Computed values

## rhombohedral Al2O6SrZr (space group R32, no. 155)
DFT-PBEsol results
remark: without LO-TO splitting
highest Γ-point phonon frequency: 780 cm⁻¹

## rhombohedral OV (space group R-3m, no. 166), starting from the C2/m structure
DFT (LDA) results
density of states within about 0.4 eV of the Fermi energy: 0.697 states/eV per atom

## cubic AgPdY2 (space group Fm-3m, no. 225), lattice parameters set to Sc2PdAg values
DFT-r2SCAN results
compression modulus: 170 GPa

## trigonal As3In4N (space group P3m1, no. 156)
TM results
cell volume per atom: 25 Å³/atom

## Co4CuIn5 (space group P4/mmm)
DFT-r2SCAN results
remark: doubtful
formation energy per atom: 0.1 eV/atom

## monoclinic C8Hf2Ta3W3 (space group P2/m, no. 10)
MACE-MPA-0 (machine-learned potential) results
formation energy per atom: -0.5 eV/atom

## Ca2Nb2SnGe (space group Cmcm), -0.5% uniaxial strain along [010]
DFT-r2SCAN results
largest Sn–ligand distance in the first coordination shell: 3.341 Å
average Poisson strain: 0.100 %

## trigonal AsGa5N7Sb3 (space group P3m1, no. 156)
r²SCAN+rVV10 results
density: 5.819 g/cm³
mean nearest-neighbour (NN) spacing: 2.013 Å
unit cell dimension a: 3.242 Å
lattice parameter c: 27.81 Å
⟨d⟩ from the Sb site to its 4 NNs: 2.430 Å